Within r2SCAN meta-GGA, Na3Li4SrAg2Mg2Te8 [C2/m] is found to have a magnetic moment of 0.00 μ_B/atom. monoclinic Ni1 Pd3 Si4 [Pm] was studied in r2SCAN meta-GGA, where its volume equals 14.1 Å^3/atom. Li4HgCdSn2S8 [P1] was studied in r2SCAN meta-GGA, where its electronic dielectric permittivity ε$_{el}$ (r2SCAN meta-GGA) equals 4.77. HfZr3O [Pm-3m] was studied in r2SCAN meta-GGA, where its bulk modulus K equals 135 GPa.